First-principles data

Calculations on Cm2Zr3O9 (P1) with DFT (r2SCAN) yield a density ρ of 8.32 g/cm³, an energy relative to competing phases of 50 meV per atom and a cohesive energy Ec of 7.21 eV/atom.
Calculations on Ca6Y2O9 (P-31m) with DFT (r2SCAN) yield a computed direct band gap of 4.64 eV.